Simulation summary

Na3VS3Se in R3m / r2SCAN meta-GGA / electron band mass 3.06 m0
tetragonal RbNaSe in No. 129 / r²SCAN+D4 / electron band mass 0.26 m0
CsZnInF6 in P312 / HSE06 hybrid DFT / electron band mass 0.59 m0
monoclinic BiSbNb2O8 in No. 8 / DFT-LDA / electron band mass 0.73 m0
cubic ordered SrSe0.25S0.75 in No. 221 / r2SCAN meta-GGA / electron band mass 0.41 m0
Cs2Pt3Te4 in Fmmm / DFT-LDA / electron band mass 0.59 m0
monoclinic Zn2SnSeS3 in No. 8 / DFT (PBEsol) / electron band mass 0.19 m0
TeSeO6 in R-3, 1 + 1 superlattice / r²SCAN+rVV10 / electron band mass 0.46 m0